yttrium niobium carbide (YNb3C3) (P-6m2, hexagonal); PET-OMAD-S (machine-learned potential) (remark: doubtful: it relaxed to a cell whose proportions differ from the given one's by over 8%); ΔH_f 0.1 eV atom⁻¹
LiCr3O2F6 (P2_1/c, monoclinic); PBE+U; ΔH_f -2.9 eV atom⁻¹